Computed values

δ-Ni2Al3 (0001) (P-3m1), film thickness 9.8 Å
functional: PBE
density of electronic states g(E) within roughly 0.2 eV on either side of the Fermi level: 0.253 states/eV per atom

L12 LaPd3 (111) (Pm-3m), film thickness 12.2 Å
functional: LDA
density of electronic states g(E) within roughly 0.2 eV on either side of the Fermi level: 0.333 states/eV per atom

Cd3In (10-10) (R-3m), film thickness 3.9 Å
functional: r²SCAN
density of electronic states g(E) within roughly 0.2 eV on either side of the Fermi level: 0.545 states/eV per atom

rutile vanadium dioxide (100) (P42/mnm), film thickness 11.3 Å
functional: PBE
density of electronic states g(E) within roughly 0.2 eV on either side of the Fermi level: 0.640 states/eV per atom

ordered NiGe0.5Si0.5 (Pmm2)
functional: PBE
density of electronic states g(E) within roughly 0.2 eV on either side of the Fermi level: 0.323 states/eV per atom
average electron speed at the Fermi level: 5.754 10⁵ m/s
Hill shear modulus: 38.54 GPa
Young's modulus E in the Hill approximation: 106.5 GPa
ν_VRH: 0.383
aggregate compressional wave velocity V_P: 5.301 km/s

WMoGe2Si2 (C2/m), (100) surface, 16.0 Å film
functional: PBEsol
density of electronic states g(E) within roughly 0.2 eV on either side of the Fermi level: 0.443 states/eV per atom

VTaC2 (P4/mmm)
functional: PBE
density of electronic states g(E) within roughly 0.2 eV on either side of the Fermi level: 0.515 states/eV per atom
average electron speed at the Fermi level: 5.110 10⁵ m/s

ordered Hf0.5Ti1.5N (010) (Amm2), film thickness 7.0 Å
functional: PBE
density of electronic states g(E) within roughly 0.2 eV on either side of the Fermi level: 0.823 states/eV per atom

Cu3Au-type TiZn3
functional: PBEsol
density of electronic states g(E) within roughly 0.2 eV on either side of the Fermi level: 0.773 states/eV per atom
average electron speed at the Fermi level: 3.592 10⁵ m/s

W3Mo2 (C2/m), (100) surface, 6.5 Å film
functional: PBE
density of electronic states g(E) within roughly 0.2 eV on either side of the Fermi level: 1.009 states/eV per atom

Li (lithium), (110)-cut slab, t ≈ 7 Å, outermost Li atoms replaced with Ag
functional: LDA (VWN)+SOC
density of electronic states g(E) within roughly 0.2 eV on either side of the Fermi level: 0.337 states/eV per atom

Hf2Pd (110) (I4/mmm), film thickness 9.2 Å
functional: PBEsol
remark: doubtful
density of electronic states g(E) within roughly 0.2 eV on either side of the Fermi level: 0.842 states/eV per atom

FeCo2Pt (Pmmm)
functional: PBEsol
density of electronic states g(E) within roughly 0.2 eV on either side of the Fermi level: 0.989 states/eV per atom
average electron speed at the Fermi level: 2.973 10⁵ m/s
spin polarisation in the vicinity of the Fermi level: -54.40 %
highest spin magnetic moment among all atomic sites: 2.655 Bohr magnetons

C11b tungsten disilicide (100), film thickness 8.1 Å
functional: PBE
density of electronic states g(E) within roughly 0.2 eV on either side of the Fermi level: 0.583 states/eV per atom

nickeline (nickel arsenide)
functional: PBEsol
density of electronic states g(E) within roughly 0.2 eV on either side of the Fermi level: 0.555 states/eV per atom
average electron speed at the Fermi level: 5.843 10⁵ m/s

fcc titanium (001), film thickness 12.2 Å
functional: r²SCAN
density of electronic states g(E) within roughly 0.2 eV on either side of the Fermi level: 1.946 states/eV per atom

IrAgSi2 (Pmn21)
functional: rev-vdW-DF2
density of electronic states g(E) within roughly 0.2 eV on either side of the Fermi level: 0.337 states/eV per atom

Ni3Ga2Sb2 (110) (C2/m), film thickness 7.3 Å
functional: PBE
density of electronic states g(E) within roughly 0.2 eV on either side of the Fermi level: 0.506 states/eV per atom

TaMo5 (010) (Cmmm), film thickness 20.2 Å
functional: PBEsol
remark: doubtful
density of electronic states g(E) within roughly 0.2 eV on either side of the Fermi level: 0.692 states/eV per atom

TiVGe4 (110) (F222), film thickness 4.3 Å
functional: PBE
density of electronic states g(E) within roughly 0.2 eV on either side of the Fermi level: 0.524 states/eV per atom

Hf (P6/mmm), (0001) surface, 16.2 Å film
functional: MS2
density of electronic states g(E) within roughly 0.2 eV on either side of the Fermi level: 0.703 states/eV per atom

rock-salt NbC (Fm-3m)
functional: PBEsol
density of electronic states g(E) within roughly 0.2 eV on either side of the Fermi level: 0.360 states/eV per atom
average electron speed at the Fermi level: 8.202 10⁵ m/s

ordered W0.5Mo0.5Si2, (010)-cut slab, ~8 Å thick ({001} of the parent tetragonal lattice)
functional: LDA (VWN)
remark: doubtful
density of electronic states g(E) within roughly 0.2 eV on either side of the Fermi level: 0.494 states/eV per atom

Ag2In3 (10-10) (P-3m1), film thickness 8.3 Å
functional: PBE
density of electronic states g(E) within roughly 0.2 eV on either side of the Fermi level: 0.393 states/eV per atom